Compound & Symmetry & Theory & Tuned short-range Hartree–Fock exchange fraction [%] & Spread of the WF selected for tuning [Å²] \\
\hline
ClLaTe & #59 & an optimally tuned hybrid (PBE-based) & 33.2 & 3.44 \\
orthorhombic strontium stannate & #62 & an optimally tuned hybrid (PBE-based) & 25.1 & 1.14 \\
InK$_{2}$NaO$_{3}$ & #67 & an optimally tuned hybrid (PBE-based) & 26.2 & 1.18 \\
BiCl$_{6}$LiMg & #146 & an optimally tuned hybrid (PBE-based) & 40.6 & 1.33 \\
BaLi$_{2}$Se$_{4}$Si & #121 & an optimally tuned hybrid (PBE-based) & 37.9 & 2.53 \\
Zn2NF & Pna21 & an optimally tuned hybrid (PBE-based) & 23.7 & 3.51 \\
Ba$_{2}$Bi$_{2}$O$_{5}$ & #14 & an optimally tuned hybrid (PBE-based) & 18.7 & 1.38 \\
calcium hexafluoroplatinate & #148 & an optimally tuned hybrid (PBE-based) & 42.1 & 2.42 \\
AsCaNa & #62 & an optimally tuned hybrid (PBE-based) & 30.3 & 3.33 \\
Pb(AsF6)F3 & C2/c & an optimally tuned hybrid (PBE-based) & 43.3 & 0.52 \\
Li3AgTe2 & Cmcm & an optimally tuned hybrid (PBE-based) & 47.1 & 2.78 \\
Cu3PS4 & I-42m & an optimally tuned hybrid (PBE-based) & 23.8 & 3.24 \\